Ta on Mg's site in rutile MgF2 (space group P42/mnm) was studied in DD-RSH-CAM, where its shortest Ta–F bond length, q = +3 equals 1.90 Å, its Ta dopant offset from the lattice site at q = +3 equals 0.51 Å, its shortest Ta–F bond length, q = +2 equals 1.92 Å, its Ta dopant offset from the lattice site at q = +2 equals 0.00 Å, its shortest Ta–F bond length, q = +1 equals 2.04 Å and its Ta dopant offset from the lattice site at q = +1 equals 0.00 Å.

Interstitial Ta (Ta_i) in CaF2 (space group Fm-3m, #225) was studied in HSE06 hybrid DFT (remark: this charge state isn't settled), where its shortest Ta–F bond length, q = -1 equals 2.13 Å.

Within HSE06 hybrid DFT, a Ta atom occupying an Al lattice site (TaAl) in α-AlF3 is found to have a shortest Ta–F bond length, q = -1 of 1.90 Å, a Ta dopant offset from the lattice site at q = -1 of 0.59 Å, a shortest Ta–F bond length, q = -2 of 1.98 Å and a Ta dopant offset from the lattice site at q = -2 of 0.60 Å.